Computed values

ωB97M-V//r2SCAN+rVV10 run on Cl-passivated Si(001)-(2×1) with −3.0% biaxial in-plane strain, reaction SiH4(g) + Cl* → H* + SiH3Cl(g) (exchange with a surface group; the two bonds swap partners) at a surface Si atom, surface cell area 2.22 nm² (remark: not checked against measurements) finished: adsorption energy before reaction (negative if bound) = -0.13 eV, net reaction energy including product desorption, from separated reactants to separated products = -0.05 eV, reaction energy from separated reactants to adsorbed products, before desorption = 0.13 eV